First-principles data

With HSE06 hybrid DFT, we obtain for rhombohedral K2BaSnI6 in R3, #146 (pressurized to 4 GPa) a calculated minimum direct energy gap of 3.474 eV and a directionally averaged hole effective mass (harmonic mean) of 2.029 m0.
With SOGGA11, we obtain for Zr6ZnBi2 in P-62m an E_form of -0.47 eV per atom.